DFT results

low-density a-InGaZnO4 (ρ = 5.24 g/cm³), O atom (bonded to 2 Ga and 1 Zn at 1.87 to 1.96 Å), defect-free, melt-quenched sample 8 | HSE06 on r2SCAN geometries (remark: such values missed their lab check; a learned potential made the glass) | electric quadrupole coupling constant C_Q of the O-17 nucleus: 4.59 MHz